Simulation summary

ScIn$_2$GaO$_6$ (R3, #146)
functional: GGA-PBEsol
energy of mixing from ScIn3O6 and ScGa3O6 in the R3 structure: 15.17 meV/atom